When MgNbAl4 (space group F-43m) is calculated with MACE-MPA-0 (machine-learned potential), the formation energy per atom is -0.2 eV/atom.

When GaBa2Si (space group Amm2) is calculated with DFT (PBEsol), the formation energy per atom is -0.4 eV/atom.

When BaOBr (space group C2/m) is calculated with rVV10, the formation energy per atom is -2.3 eV/atom.

We ran DFT (r2SCAN) on Sn2Zn2CaSr (space group P3m1) (remark: doubtful: it relaxed to a cell whose proportions differ from the given one's by over 8%) and found that its formation energy per atom is -0.6 eV/atom.